compound	space group	method	magnetisation μ0M [T]	spin polarization ratio at the Fermi level [%]
trigonal AgCrIO₆	P3̄1c	DFT-r2SCAN	0.21	100